## α-Al2O3 (R-3c), C on O's site next to C on O's site, charge +1, spin 1/2, about C1 symmetry, nucleus: O with 4 Al at 1.84 to 1.98 Å, 3.74 Å from the atom with the most spin
HSE results
oxygen-17 hyperfine interaction tensor eigenvalue closest to zero: -13.6 MHz
¹⁷O A-tensor eigenvalue of intermediate magnitude: -13.6 MHz
largest-magnitude principal value of the ¹⁷O hyperfine tensor: -23.2 MHz
core-polarisation term of the isotropic ¹⁷O HFCC: 2.25 MHz

## HfZrO<sub>4</sub> (Pc), H<sub>i</sub>–Ta<sub>Hf</sub> pair, polar orthorhombic phase, Hf and Zr in alternate (001) planes, charge -1, spin 1/2, about C1 symmetry, nucleus: O with 1 Hf at 2.09 Å, 1 H at 2.10 Å, 2 Zr at 2.10 to 2.43 Å and 1 Ta at 2.20 Å, 2.2 Å from the atom with the most spin
HSE results
oxygen-17 hyperfine interaction tensor eigenvalue closest to zero: 3.18 MHz
¹⁷O A-tensor eigenvalue of intermediate magnitude: 5.70 MHz
largest-magnitude principal value of the ¹⁷O hyperfine tensor: -7.96 MHz
core-polarisation term of the isotropic ¹⁷O HFCC: 1.50 MHz